Calculations on a 5-layer stack of WS2 in AbA CaC BcB CaC AcA stacking (sites lettered from the bottom, anions in capitals) with optB86b-vdW (remark: not checked against measurements) yield a mean on-site electrostatic potential of layer 2 with respect to that of layer 1 (layers labeled from the bottom) of 64.4 mV, a mean on-site electrostatic potential of layer 3 with respect to that of layer 2 (layers labeled from the bottom) of 57.3 mV, a mean on-site electrostatic potential of layer 4 with respect to that of layer 3 (layers labeled from the bottom) of -57.4 mV and a mean on-site electrostatic potential of layer 5 with respect to that of layer 4 (layers labeled from the bottom) of -7.9 mV. Calculations on a 4-layer stack of MoS2 in AbA CaC AbA BcB stacking (sites lettered from the bottom, anions in capitals) with rev-vdW-DF2 (remark: not checked against measurements) yield a mean on-site electrostatic potential of layer 2 with respect to that of layer 1 (layers labeled from the bottom) of 70.1 mV, a mean on-site electrostatic potential of layer 3 with respect to that of layer 2 (layers labeled from the bottom) of -61.9 mV and a mean on-site electrostatic potential of layer 4 with respect to that of layer 3 (layers labeled from the bottom) of -71.2 mV.